Computed values

Calculations on chlorine interstitial (Cl_i) in a-In-Ga-Zn-O with In:Ga:Zn = 2:2:1 (vs. ½Cl2, Fermi level set to the CB edge, relaxed site structure for q = -1: twofold-coordinated chloride, r(Cl–In) = 2.59 Å and 2.74 Å) with hybrid DFT (HSE06) (remark: a learned potential made the glass; not checked against measurements; one site in one model) yield an E^f (q = -1) of -1.43 eV.
Calculations on interstitial O in amorphous Ga-Zn oxide (Ga:Zn = 5:1) (at a site where it rests at charge 0 as a peroxide ion, with O bonded to Ga at 1.90 Å, Ga at 2.23 Å, Zn at 2.36 Å, and O bonded to Ga at 1.96 Å, Ga at 2.08 Å, Fermi level at the conduction band minimum, against ½O2) with DD-PBE0 (remark: a learned potential made the glass; not checked against measurements, and a related check on crystals missed; a single hole may be bound too weakly; one site in one model) yield an E^f (q = -1) of -0.78 eV.
Calculations on Cl on O's site in amorphous InGaZnO4 of low density (4.75 g/cm³) (at an O site originally bonded to Zn at 1.95 Å, Zn at 2.00 Å, Zn at 2.05 Å, In at 2.06 Å, Fermi level at the conduction band minimum, against ½Cl2 and ½O2) with DFT (r2SCAN) (remark: a learned potential made the glass; not checked against measurements; one site in one model; in a larger cell the conduction band may take its electrons; includes a lasting rearrangement of the glass) yield an E^f (q = -1) of 1.73 eV.
Calculations on CH3NCH adsorbed on Rh(111) with rev-vdW-DF2 (remark: this method missed its lab check) yield a formation energy relative to CH4(g), NH3(g) and H2(g) of 1.58 eV.